Simulation summary

Q: What does rev-vdW-DF2 give for the band of the bend of OH bonded to two Hf (the lower in wavenumber of 2 such; 2 modes per cell) at the reacting site before the step O-H* + HfBr4 → O-HfBr3* + HBr on hydroxylated (-111) surface of monoclinic HfO2 with 2.3 terminal OH/nm² and 2.3 bridging OH/nm² (1.3 nm² surface cell) (remark: such values missed their lab check in r2SCAN+rVV10)?
A: The ω_harm (intensity-weighted mean) is 939 cm⁻¹.

Task: estimate the HSE06 on r2SCAN geometries result for bulk SnO2 (P42/mnm) in which Cl substitutes for 2.08 mol% of the O (dopant density 1.1×10²¹ cm⁻³) (neutral dopants in a periodic supercell, undoped r2SCAN lattice parameters, C_2v site symmetry, without SOC) (remark: not checked against measurements).
Answer: calculated E_g (undoped host) 2.828 eV

Task: estimate the ωB97M-V//ωB97X-D3(BJ) result for gaseous SbI⁺ (cation of: antimony monoiodide).
Answer: ground state multiplicity M 2

Task: estimate the HSE06 + Boltzmann transport with a constant relaxation time result for Mg2Cu in Fddd (r2SCAN structure, axes a < b < c) (remark: the same calculation in r2SCAN missed its lab check on Hall coefficients for a constant mean free path).
Answer: ordinary low-field Hall coefficient R_H for B ∥ a at 295 K (negative for electrons) 0.053 ×10⁻¹⁰ m³/C, ordinary Hall coefficient for B ∥ b and ω_cτ ≪ 1 at 295 K (R_H < 0 for electrons) -0.489 ×10⁻¹⁰ m³/C, low-field ordinary Hall coefficient R_H at 295 K for B ∥ c -2.31 ×10⁻¹⁰ m³/C and directional mean of the ordinary Hall coefficient for ω_cτ ≪ 1 at 295 K (R_H < 0 for electrons) -0.914 ×10⁻¹⁰ m³/C